First-principles data

[r²SCAN] FeRuIr3 (space group C2/m): mean Bader basin volume (Fe) = 10.0 Å³, mean Bader basin volume (Ru) = 12.8 Å³, mean Bader basin volume (Ir) = 15.2 Å³
[r²SCAN] MgZr5 (space group Cm): mean Bader basin volume (Mg) = 7.9 Å³, mean Bader basin volume (Zr) = 26.1 Å³
[r²SCAN] PrRuSi2 (space group P21/m): mean Bader basin volume (Pr) = 20.1 Å³, mean Bader basin volume (Ru) = 20.3 Å³, mean Bader basin volume (Si) = 17.2 Å³
[r²SCAN] Li4ScSbO6 (space group C2): mean Bader basin volume (Li) = 3.1 Å³, mean Bader basin volume (Sc) = 8.1 Å³, mean Bader basin volume (Sb) = 8.8 Å³, mean Bader basin volume (O) = 14.6 Å³
[r²SCAN] YPt2In2 (space group P4/nmm): mean Bader basin volume (Y) = 16.8 Å³, mean Bader basin volume (Pt) = 25.8 Å³, mean Bader basin volume (In) = 19.3 Å³
[r²SCAN] Ba3Ag2Sn4 (space group C2/m): mean Bader basin volume (Ba) = 30.4 Å³, mean Bader basin volume (Ag) = 30.2 Å³, mean Bader basin volume (Sn) = 38.2 Å³
[r²SCAN] BaLa2H8 (space group Immm): mean Bader basin volume (Ba) = 24.7 Å³, mean Bader basin volume (La) = 20.7 Å³, mean Bader basin volume (H) = 9.7 Å³
[r²SCAN] La2FePt3Si4 (space group P-4m2): mean Bader basin volume (La) = 20.1 Å³, mean Bader basin volume (Fe) = 13.9 Å³, mean Bader basin volume (Pt) = 23.9 Å³, mean Bader basin volume (Si) = 13.7 Å³
[r²SCAN] HfPd9In2 (space group P4/mmm): mean Bader basin volume (Hf) = 12.2 Å³, mean Bader basin volume (Pd) = 16.6 Å³, mean Bader basin volume (In) = 14.8 Å³
[r²SCAN] ZrTeO5 (space group C2/c): mean Bader basin volume (Zr) = 10.1 Å³, mean Bader basin volume (Te) = 8.3 Å³, mean Bader basin volume (O) = 14.0 Å³
[r²SCAN] Ba7SrTi8O24 (space group I4mm): mean Bader basin volume (Ba) = 20.4 Å³, mean Bader basin volume (Sr) = 16.0 Å³, mean Bader basin volume (Ti) = 7.0 Å³, mean Bader basin volume (O) = 12.5 Å³
[r²SCAN] NiPSe (space group Pmn21): mean Bader basin volume (P) = 16.6 Å³, mean Bader basin volume (Ni) = 10.9 Å³, mean Bader basin volume (Se) = 20.0 Å³
[r²SCAN] BaF4 (space group P21/m): mean Bader basin volume (Ba) = 22.3 Å³, mean Bader basin volume (F) = 12.0 Å³
[r²SCAN] ErMoO4Cl (space group C2/m): mean Bader basin volume (Er) = 12.7 Å³, mean Bader basin volume (Mo) = 10.9 Å³, mean Bader basin volume (O) = 15.7 Å³, mean Bader basin volume (Cl) = 30.1 Å³
[r2SCAN+rVV10] C11H8FNO (space group P-1): mean Bader basin volume (C) = 10.0 Å³, mean Bader basin volume (H) = 6.0 Å³, mean Bader basin volume (O) = 18.1 Å³, mean Bader basin volume (N) = 13.2 Å³, mean Bader basin volume (F) = 15.4 Å³
[r2SCAN+U] Sr8Co8O23 (space group Fmm2): mean Bader basin volume (Sr) = 15.1 Å³, mean Bader basin volume (Co) = 7.4 Å³, mean Bader basin volume (O) = 12.0 Å³
[r²SCAN] TaNb4Si3 (space group I4/mcm): mean Bader basin volume (Ta) = 15.2 Å³, mean Bader basin volume (Nb) = 15.0 Å³, mean Bader basin volume (Si) = 17.6 Å³
[r²SCAN] Cu2PO4 (space group P-1): mean Bader basin volume (Cu) = 12.6 Å³, mean Bader basin volume (P) = 2.8 Å³, mean Bader basin volume (O) = 13.4 Å³
[r²SCAN] Sc2IrAuGa4 (space group Amm2): mean Bader basin volume (Sc) = 11.5 Å³, mean Bader basin volume (Ir) = 24.5 Å³, mean Bader basin volume (Au) = 24.2 Å³, mean Bader basin volume (Ga) = 16.2 Å³
[r²SCAN] SrGa2P2 (space group P2/m): mean Bader basin volume (Sr) = 19.1 Å³, mean Bader basin volume (Ga) = 17.4 Å³, mean Bader basin volume (P) = 29.0 Å³
[r²SCAN] Hf2ZrMn (space group P4/mmm): mean Bader basin volume (Hf) = 21.2 Å³, mean Bader basin volume (Zr) = 20.3 Å³, mean Bader basin volume (Mn) = 19.5 Å³
[r²SCAN] MnCu5Zn8 (space group C2): mean Bader basin volume (Mn) = 13.3 Å³, mean Bader basin volume (Cu) = 13.3 Å³, mean Bader basin volume (Zn) = 13.6 Å³
[r²SCAN] NbVB4 (space group Immm): mean Bader basin volume (Nb) = 10.9 Å³, mean Bader basin volume (V) = 8.6 Å³, mean Bader basin volume (B) = 8.0 Å³
[r²SCAN] Ba2ScTaS6 (space group P21/c): mean Bader basin volume (Ba) = 26.0 Å³, mean Bader basin volume (Sc) = 10.0 Å³, mean Bader basin volume (Ta) = 11.8 Å³, mean Bader basin volume (S) = 27.7 Å³